DFT results

Cr4S3Se3 (space group R3), +0.8% uniaxial strain along [0001]
functional: SevenNet-l3i5 (machine-learned potential)
energy relative to the unstrained cell: 0.183 meV/atom
uniaxial stress, positive in tension: 0.396 GPa

Al₃P₂As (space group P3m1), +1.5% strain applied along the [1-100] axis
functional: GFN1-xTB (tight binding)
energy relative to the unstrained cell: 1.406 meV/atom
uniaxial stress, positive in tension: 1.405 GPa

HfTi3Si8 (space group C222), -1% biaxial strain in the (001) plane
functional: SevenNet-l3i5 (machine-learned potential)
energy relative to the unstrained cell: 2.693 meV/atom
mean in-plane stress, positive in tension: -2.983 GPa

InGa₄AsSb₄ (space group R3m), +1% (11-20) biaxial strain, out-of-plane dimension fixed
functional: PET-MAD-S 1.6 (machine-learned potential)
energy relative to the unstrained cell: 2.073 meV/atom
mean in-plane stress, positive in tension: 1.135 GPa

magnesium zinc telluride (MgZn₂Te₃) (space group P3m1), (11-20)-plane biaxial strain: +1.6%
functional: r²SCAN
energy relative to the unstrained cell: 3.838 meV/atom
mean in-plane stress, positive in tension: 1.322 GPa

elpasolite Cs2LiYCl6 (space group Fm-3m), -1.6% uniaxial strain along [001]
functional: LDA
energy relative to the unstrained cell: 0.920 meV/atom
uniaxial stress, positive in tension: -0.695 GPa

lithium tantalum niobium oxide (Li₂TaNbO₆) (space group R3), +1.6% strain applied along the [0001] axis
functional: PET-OMat-S+D3(BJ) (machine-learned potential)
energy relative to the unstrained cell: 1.717 meV/atom
uniaxial stress, positive in tension: 3.257 GPa

PbSnSSe (space group Pmm2), -2.25% (001) biaxial strain, out-of-plane dimension fixed
functional: PET-OMat-S (machine-learned potential)
energy relative to the unstrained cell: 9.439 meV/atom
mean in-plane stress, positive in tension: -2.506 GPa